DFT results

hydrogen interstitial defect in a-In-Sn-O, In/Sn = 1/1 by HSE06 (relaxed in HSE06) (remark: a learned potential made the glass; not checked against measurements; leaves out levels buried in the valence band; some of its traps are shallow in r2SCAN, and may ionise in a larger cell) => standard deviation over sites of the filled Kohn-Sham defect level (charge -1, as a hydroxyl beside two trapped electrons) 0.25 eV